Simulation summary

At the r²SCAN+rVV10 level, K2EuGeSe5 [P21/c] shows an E_f of -1.21 eV/atom.